Relaxed structures from a DFT study of Rh(cyclo[C(CH2)CHCHCHCH]) adsorbed on Rh(100)

They can include metastable forms and reference structures, such as a clean host or a free molecule. Learned potentials proposed many of the starting structures, and made any amorphous part.

A slab (C6H6Rh81), relaxed in rev-vdW-DF2 with the first 48 atoms held:
93
Lattice="10.7803 0 0 0 10.7803 0 0 0 25" pbc="T T F"
Rh 0 0 6
Rh 2.695 0 6
Rh 5.39 0 6
Rh 8.085 0 6
Rh 0 2.695 6
Rh 2.695 2.695 6
Rh 5.39 2.695 6
Rh 8.085 2.695 6
Rh 0 5.39 6
Rh 2.695 5.39 6
Rh 5.39 5.39 6
Rh 8.085 5.39 6
Rh 0 8.085 6
Rh 2.695 8.085 6
Rh 5.39 8.085 6
Rh 8.085 8.085 6
Rh 1.347 1.347 7.906
Rh 4.043 1.347 7.906
Rh 6.738 1.347 7.906
Rh 9.433 1.347 7.906
Rh 1.347 4.043 7.906
Rh 4.043 4.043 7.906
Rh 6.738 4.043 7.906
Rh 9.433 4.043 7.906
Rh 1.347 6.738 7.906
Rh 4.043 6.738 7.906
Rh 6.738 6.738 7.906
Rh 9.433 6.738 7.906
Rh 1.347 9.433 7.906
Rh 4.043 9.433 7.906
Rh 6.738 9.433 7.906
Rh 9.433 9.433 7.906
Rh 0 0 9.811
Rh 2.695 0 9.811
Rh 5.39 0 9.811
Rh 8.085 0 9.811
Rh 0 2.695 9.811
Rh 2.695 2.695 9.811
Rh 5.39 2.695 9.811
Rh 8.085 2.695 9.811
Rh 0 5.39 9.811
Rh 2.695 5.39 9.811
Rh 5.39 5.39 9.811
Rh 8.085 5.39 9.811
Rh 0 8.085 9.811
Rh 2.695 8.085 9.811
Rh 5.39 8.085 9.811
Rh 8.085 8.085 9.811
Rh 1.351 1.347 11.733
Rh 9.434 1.336 11.749
Rh 4.043 1.358 11.726
Rh 6.735 1.35 11.746
Rh 1.335 4.044 11.724
Rh 6.727 4.043 11.726
Rh 9.421 4.028 11.738
Rh 4.023 4.062 11.694
Rh 1.338 6.747 11.736
Rh 6.738 6.734 11.733
Rh 9.432 6.73 11.738
Rh 4.041 6.75 11.724
Rh 1.355 9.434 11.738
Rh 4.058 9.444 11.738
Rh 6.749 9.432 11.749
Rh 9.438 9.428 11.727
Rh 2.687 2.713 13.546
Rh 0 5.364 13.546
Rh 2.692 5.394 13.548
Rh 5.373 5.398 13.545
Rh 8.074 5.362 13.55
Rh 2.721 8.085 13.546
Rh 2.723 0.011 13.55
Rh 5.377 0.026 13.606
Rh 8.059 2.709 13.605
Rh 10.777 2.697 13.554
Rh 5.324 2.761 13.586
Rh 5.388 8.089 13.553
Rh 8.098 8.065 13.605
Rh 0.02 10.767 13.605
Rh 0.036 8.048 13.662
Rh 8.175 10.69 13.683
Rh 6.787 1.299 15.233
C 8.553 8.615 15.618
C 10.253 10.309 15.618
C 9.871 7.975 15.675
C 0.108 8.989 15.676
C 8.78 10.086 15.709
H 10.011 6.96 16.048
H 1.123 8.845 16.048
H 10.689 0.378 16.159
H 7.702 8.182 16.158
C 7.918 0.173 16.526
H 8.463 0.927 17.118
H 7.167 10.412 17.125

A slab (C6H6Rh81), relaxed in rev-vdW-DF2 with the first 48 atoms held:
93
Lattice="10.7803 0 0 0 10.7803 0 0 0 25" pbc="T T F"
Rh 0 0 6
Rh 2.695 0 6
Rh 5.39 0 6
Rh 8.085 0 6
Rh 0 2.695 6
Rh 2.695 2.695 6
Rh 5.39 2.695 6
Rh 8.085 2.695 6
Rh 0 5.39 6
Rh 2.695 5.39 6
Rh 5.39 5.39 6
Rh 8.085 5.39 6
Rh 0 8.085 6
Rh 2.695 8.085 6
Rh 5.39 8.085 6
Rh 8.085 8.085 6
Rh 1.347 1.347 7.906
Rh 4.043 1.347 7.906
Rh 6.738 1.347 7.906
Rh 9.433 1.347 7.906
Rh 1.347 4.043 7.906
Rh 4.043 4.043 7.906
Rh 6.738 4.043 7.906
Rh 9.433 4.043 7.906
Rh 1.347 6.738 7.906
Rh 4.043 6.738 7.906
Rh 6.738 6.738 7.906
Rh 9.433 6.738 7.906
Rh 1.347 9.433 7.906
Rh 4.043 9.433 7.906
Rh 6.738 9.433 7.906
Rh 9.433 9.433 7.906
Rh 0 0 9.811
Rh 2.695 0 9.811
Rh 5.39 0 9.811
Rh 8.085 0 9.811
Rh 0 2.695 9.811
Rh 2.695 2.695 9.811
Rh 5.39 2.695 9.811
Rh 8.085 2.695 9.811
Rh 0 5.39 9.811
Rh 2.695 5.39 9.811
Rh 5.39 5.39 9.811
Rh 8.085 5.39 9.811
Rh 0 8.085 9.811
Rh 2.695 8.085 9.811
Rh 5.39 8.085 9.811
Rh 8.085 8.085 9.811
Rh 1.332 1.345 11.743
Rh 4.038 1.356 11.712
Rh 6.733 1.354 11.725
Rh 1.345 4.043 11.725
Rh 4.046 4.043 11.712
Rh 6.736 4.043 11.721
Rh 9.431 4.043 11.723
Rh 1.332 6.74 11.743
Rh 4.038 6.729 11.712
Rh 6.733 6.732 11.725
Rh 4.029 9.433 11.732
Rh 6.724 9.433 11.725
Rh 9.448 9.433 11.747
Rh 9.442 1.337 11.751
Rh 9.442 6.748 11.751
Rh 1.336 9.433 11.79
Rh 5.37 0.011 13.537
Rh 2.7 2.71 13.544
Rh 5.391 2.699 13.55
Rh 8.074 2.71 13.547
Rh 2.7 5.375 13.544
Rh 5.391 5.387 13.55
Rh 8.074 5.375 13.547
Rh 5.37 8.074 13.537
Rh 2.739 0.102 13.583
Rh 10.774 2.718 13.556
Rh 10.774 5.368 13.556
Rh 2.739 7.983 13.583
Rh 8.06 8.098 13.57
Rh 8.06 10.767 13.57
Rh 10.713 0.071 13.761
Rh 10.713 8.014 13.761
Rh 1.609 9.432 15.204
C 8.361 8.692 15.568
C 8.361 10.175 15.569
C 9.753 8.243 15.761
C 9.753 10.623 15.761
H 7.538 8.15 16.055
H 7.539 10.717 16.055
H 9.942 0.81 16.237
H 9.941 7.275 16.236
C 10.521 9.433 16.199
C 0.814 9.432 17.14
H 1.064 8.506 17.669
H 1.065 10.357 17.67

A slab (C6H6Rh81), relaxed in rev-vdW-DF2 with the first 48 atoms held:
93
Lattice="10.7803 0 0 0 10.7803 0 0 0 25" pbc="T T F"
Rh 0 0 6
Rh 2.695 0 6
Rh 5.39 0 6
Rh 8.085 0 6
Rh 0 2.695 6
Rh 2.695 2.695 6
Rh 5.39 2.695 6
Rh 8.085 2.695 6
Rh 0 5.39 6
Rh 2.695 5.39 6
Rh 5.39 5.39 6
Rh 8.085 5.39 6
Rh 0 8.085 6
Rh 2.695 8.085 6
Rh 5.39 8.085 6
Rh 8.085 8.085 6
Rh 1.347 1.347 7.906
Rh 4.043 1.347 7.906
Rh 6.738 1.347 7.906
Rh 9.433 1.347 7.906
Rh 1.347 4.043 7.906
Rh 4.043 4.043 7.906
Rh 6.738 4.043 7.906
Rh 9.433 4.043 7.906
Rh 1.347 6.738 7.906
Rh 4.043 6.738 7.906
Rh 6.738 6.738 7.906
Rh 9.433 6.738 7.906
Rh 1.347 9.433 7.906
Rh 4.043 9.433 7.906
Rh 6.738 9.433 7.906
Rh 9.433 9.433 7.906
Rh 0 0 9.811
Rh 2.695 0 9.811
Rh 5.39 0 9.811
Rh 8.085 0 9.811
Rh 0 2.695 9.811
Rh 2.695 2.695 9.811
Rh 5.39 2.695 9.811
Rh 8.085 2.695 9.811
Rh 0 5.39 9.811
Rh 2.695 5.39 9.811
Rh 5.39 5.39 9.811
Rh 8.085 5.39 9.811
Rh 0 8.085 9.811
Rh 2.695 8.085 9.811
Rh 5.39 8.085 9.811
Rh 8.085 8.085 9.811
Rh 1.345 1.348 11.728
Rh 9.429 1.347 11.739
Rh 1.344 4.04 11.738
Rh 4.04 4.038 11.746
Rh 6.73 4.048 11.728
Rh 9.431 4.048 11.721
Rh 1.353 6.738 11.724
Rh 4.042 6.738 11.735
Rh 6.726 6.738 11.722
Rh 9.438 6.738 11.711
Rh 1.344 9.436 11.739
Rh 4.04 9.438 11.747
Rh 6.73 9.427 11.728
Rh 9.432 9.428 11.721
Rh 4.042 1.348 11.772
Rh 6.734 1.348 11.752
Rh 8.09 5.415 13.54
Rh 10.778 5.412 13.546
Rh 8.09 8.06 13.54
Rh 10.778 8.063 13.546
Rh 2.646 0.011 13.631
Rh 5.397 0.008 13.619
Rh 2.645 2.684 13.632
Rh 5.397 2.688 13.619
Rh 10.758 2.727 13.597
Rh 8.079 2.813 13.573
Rh 2.696 5.398 13.557
Rh 5.384 5.384 13.56
Rh 2.696 8.078 13.557
Rh 5.384 8.091 13.56
Rh 8.08 10.661 13.572
Rh 10.758 10.748 13.598
Rh 7.235 1.345 15.283
C 1.854 0.609 15.565
C 1.85 2.09 15.565
C 0.446 0.171 15.669
C 0.439 2.521 15.669
C 10.373 1.343 15.832
H 2.628 0.073 16.133
H 2.621 2.631 16.133
H 0.169 3.476 16.13
H 0.181 9.995 16.13
C 9.023 1.34 16.399
H 8.838 0.422 16.987
H 8.836 2.252 16.995
